{"formula": "Sr2PuHfO6", "sg": "No. 12", "xc": "r2SCAN shifted to the HSE06 gap", "zero-frequency electronic refractive index": 1.95, "optical dielectric constant": 3.80, "refractive index n (λ = 589 nm)": 1.98, "optical anisotropy Δn in the long-wavelength limit": 0.045, "birefringence Δn at 589 nm": 0.053, "Abbe number Vd": 36}
{"formula": "C19H17NS", "sg": "No. 2", "xc": "r2SCAN+rVV10 shifted to the HSE06 gap", "zero-frequency electronic refractive index": 1.81, "optical dielectric constant": 3.27, "refractive index n (λ = 589 nm)": 1.85, "optical anisotropy Δn in the long-wavelength limit": 0.133, "birefringence Δn at 589 nm": 0.149, "Abbe number Vd": 25}
{"formula": "Rb3HgPd2F9", "sg": "No. 164", "xc": "r2SCAN shifted to the HSE06 gap", "zero-frequency electronic refractive index": 1.79, "optical dielectric constant": 3.20, "refractive index n (λ = 589 nm)": 1.88, "optical anisotropy Δn in the long-wavelength limit": 0.021, "birefringence Δn at 589 nm": 0.030, "Abbe number Vd": 9.3}
{"formula": "K2LiMnO4", "sg": "C2/m", "xc": "r2SCAN+U shifted to the HSE06 gap", "zero-frequency electronic refractive index": 1.80, "optical dielectric constant": 3.25, "refractive index n (λ = 589 nm)": 1.85, "optical anisotropy Δn in the long-wavelength limit": 0.022, "birefringence Δn at 589 nm": 0.022, "Abbe number Vd": 20}
{"formula": "Rb3AlCl6", "sg": "No. 14", "xc": "r2SCAN+rVV10 shifted to the HSE06 gap", "zero-frequency electronic refractive index": 1.62, "optical dielectric constant": 2.63, "refractive index n (λ = 589 nm)": 1.64, "optical anisotropy Δn in the long-wavelength limit": 0.003, "birefringence Δn at 589 nm": 0.003, "Abbe number Vd": 51}
{"formula": "Ca2PbF8", "sg": "No. 12", "xc": "r2SCAN shifted to the HSE06 gap", "zero-frequency electronic refractive index": 1.52, "optical dielectric constant": 2.32, "refractive index n (λ = 589 nm)": 1.54, "optical anisotropy Δn in the long-wavelength limit": 0.046, "birefringence Δn at 589 nm": 0.049, "Abbe number Vd": 52}
{"formula": "Rb5I4Br", "sg": "No. 139", "xc": "r2SCAN shifted to the HSE06 gap+SOC", "zero-frequency electronic refractive index": 1.68, "optical dielectric constant": 2.82, "refractive index n (λ = 589 nm)": 1.71, "optical anisotropy Δn in the long-wavelength limit": 0.000, "birefringence Δn at 589 nm": 0.000, "Abbe number Vd": 28}
{"formula": "NaTlMnCl4", "sg": "No. 11", "xc": "r2SCAN+U+rVV10 shifted to the HSE06 gap", "zero-frequency electronic refractive index": 1.80, "optical dielectric constant": 3.23, "refractive index n (λ = 589 nm)": 1.83, "optical anisotropy Δn in the long-wavelength limit": 0.064, "birefringence Δn at 589 nm": 0.072, "Abbe number Vd": 30}
{"formula": "AgCoS2", "sg": "No. 160", "xc": "r2SCAN shifted to the HSE06 gap", "zero-frequency electronic refractive index": 3.37, "optical dielectric constant": 11.4, "refractive index n (λ = 589 nm)": 4.78, "optical anisotropy Δn in the long-wavelength limit": 0.034, "birefringence Δn at 589 nm": 0.431, "absorption threshold for vertical transitions at α = 1 μm⁻¹ [eV]": 2.12}
{"formula": "KLi2CuI4", "sg": "No. 121", "xc": "r2SCAN+rVV10 shifted to the HSE06 gap", "zero-frequency electronic refractive index": 1.92, "optical dielectric constant": 3.68, "refractive index n (λ = 589 nm)": 1.97, "optical anisotropy Δn in the long-wavelength limit": 0.050, "birefringence Δn at 589 nm": 0.055, "Abbe number Vd": 24}
{"formula": "Tl2YAcS4", "sg": "P2/m", "xc": "r2SCAN+rVV10 shifted to the HSE06 gap", "zero-frequency electronic refractive index": 2.52, "optical dielectric constant": 6.33, "refractive index n (λ = 589 nm)": 2.69, "optical anisotropy Δn in the long-wavelength limit": 0.044, "birefringence Δn at 589 nm": 0.060, "absorption threshold for vertical transitions at α = 1 μm⁻¹ [eV]": 3.17}
{"formula": "Sr2FeCrAsO3", "sg": "P4/nmm", "xc": "r2SCAN shifted to the HSE06 gap", "zero-frequency electronic refractive index": 2.75, "optical dielectric constant": 7.59, "refractive index n (λ = 589 nm)": 3.37, "optical anisotropy Δn in the long-wavelength limit": 0.337, "birefringence Δn at 589 nm": 0.676, "absorption threshold for vertical transitions at α = 1 μm⁻¹ [eV]": 1.29}
{"formula": "Rb2LiTlTe2", "sg": "No. 72", "xc": "r2SCAN+rVV10 shifted to the HSE06 gap", "zero-frequency electronic refractive index": 2.45, "optical dielectric constant": 5.98, "refractive index n (λ = 589 nm)": 2.88, "optical anisotropy Δn in the long-wavelength limit": 0.186, "birefringence Δn at 589 nm": 0.339, "absorption threshold for vertical transitions at α = 1 μm⁻¹ [eV]": 2.19}
{"formula": "MnP4O11", "sg": "No. 2", "xc": "r2SCAN+U shifted to the HSE06 gap", "zero-frequency electronic refractive index": 1.58, "optical dielectric constant": 2.51, "refractive index n (λ = 589 nm)": 1.60, "optical anisotropy Δn in the long-wavelength limit": 0.018, "birefringence Δn at 589 nm": 0.018, "Abbe number Vd": 74}
{"formula": "Rb3CeAc3O8", "sg": "No. 166", "xc": "r2SCAN shifted to the HSE06 gap+SOC", "zero-frequency electronic refractive index": 1.79, "optical dielectric constant": 3.20, "refractive index n (λ = 589 nm)": 1.82, "optical anisotropy Δn in the long-wavelength limit": 0.103, "birefringence Δn at 589 nm": 0.115, "Abbe number Vd": 35}
{"formula": "Na2Al2SiS6", "sg": "No. 9", "xc": "r2SCAN shifted to the HSE06 gap", "zero-frequency electronic refractive index": 2.01, "optical dielectric constant": 4.02, "refractive index n (λ = 589 nm)": 2.06, "optical anisotropy Δn in the long-wavelength limit": 0.030, "birefringence Δn at 589 nm": 0.035, "Abbe number Vd": 26}